Simulation summary

With optB88-vdW, we obtain for NbMoSSe3 in P3m1 a N(E) within ~0.4 eV of EF of 0.440 states/eV per atom.